Calculated properties

When a neutral O vacancy (V_O) (next to 2 Sb) in trigonal Ba3YSb2O9 in P-3m1 (30-site supercell) is calculated with HSEsol, the density of states within about 0.4 eV of the Fermi energy is 0.055 states/eV per atom.

We ran HISS on a (100)-oriented film of Rh6CoPt2 (thickness ≈ 11 Å, indices referred to the ordered cell) and found that its calculated bandgap is 0.00 eV.

When Ag2Cu3Al8 in Cmmm is calculated with MACE-MPA-0 (machine-learned potential), the lowest q = 0 optical phonon frequency ν_opt (minus sign if imaginary) is 36.96 cm-1.

We ran optB88-vdW on neutral Si on the Pd site (Si_Pd) in orthorhombic Ca2Pd2Si in Fdd2 (30-atom cell, μ_i = μ_i(pure element)) (remark: doubtful: it includes the strain energy of another functional's geometry) and found that its E_f is 1.15 eV.

We ran r2SCAN on neutral interstitial Sn (Sn_i) in orthorhombic CuRh2Sn2 in Pmma (30-atom cell, μ_i = μ_i(pure element)) and found that its E_f is 0.95 eV.

We ran optB88-vdW on a (001)-oriented film of Mg6Pt5Ag (~14 Å slab cut parallel to {101} of the tetragonal parent structure, with In occupying the outermost Mg sites) and found that its density of states within about 0.2 eV of the Fermi energy is 0.303 states/eV per atom.

When substitutional P on the As site (P_As) (3-fold site) in monoclinic SrAs3 in C2/m (1/48 substitution) is calculated with r2SCAN, the unit-cell edge length a is 9.647 Å, the unit-cell parameter b is 7.714 Å, the c is 5.931 Å, the doped-site bond distance d_avg, averaged over the 3 nearest neighbours is 2.346 Å and the change in cell volume per atom is -0.274 %.

When substitutional Ge on the Al site (Ge_Al) in monoclinic Fe3Ni4Al in C2/m (1/4 substitution) is calculated with PBEsol, the substitution energy E_sub is 0.50 eV.